DFT results

Calculations on PhEt adsorbed on Mo(111) (PhEt: ethylbenzene) with r2SCAN+rVV10//rev-vdW-DF2 (remark: the same calculation in rev-vdW-DF2 missed its lab check on binding energies) yield an adsorption Gibbs free energy ΔG<sub>ads</sub>(T, p) at T = 200 °C and p = 10 Pa, harmonic approximation of -1.11 eV, an adsorption Gibbs free energy ΔG<sub>ads</sub>(T, p) at T = 300 °C and p = 10 Pa, harmonic approximation of -0.81 eV and an adsorption Gibbs free energy ΔG<sub>ads</sub>(T, p) at T = 400 °C and p = 10 Pa, harmonic approximation of -0.52 eV.

Calculations on Si<sub>2</sub>H<sub>6</sub> adsorbed on the Si-terminated (10-11) surface of hexagonal MoSi<sub>2</sub> with rev-vdW-DF2 (remark: this method missed its lab check on binding energies) yield an adsorption Gibbs free energy ΔG<sub>ads</sub>(T, p) at T = 200 °C and p = 10 Pa, harmonic approximation of 0.67 eV, an adsorption Gibbs free energy ΔG<sub>ads</sub>(T, p) at T = 300 °C and p = 10 Pa, harmonic approximation of 0.88 eV and an adsorption Gibbs free energy ΔG<sub>ads</sub>(T, p) at T = 400 °C and p = 10 Pa, harmonic approximation of 1.09 eV.

Calculations on ring-closed C(C(CH<sub>3</sub>)<sub>2</sub>)CHCHC(CH<sub>2</sub>)CHCH adsorbed on ruthenium (0001) with RPBE//rev-vdW-DF2 (remark: the same calculation in rev-vdW-DF2 missed its lab check on binding energies) yield an adsorption Gibbs free energy ΔG<sub>ads</sub>(T, p) at T = 200 °C and p = 10 Pa, harmonic approximation of -0.03 eV, an adsorption Gibbs free energy ΔG<sub>ads</sub>(T, p) at T = 300 °C and p = 10 Pa, harmonic approximation of 0.30 eV and an adsorption Gibbs free energy ΔG<sub>ads</sub>(T, p) at T = 400 °C and p = 10 Pa, harmonic approximation of 0.63 eV.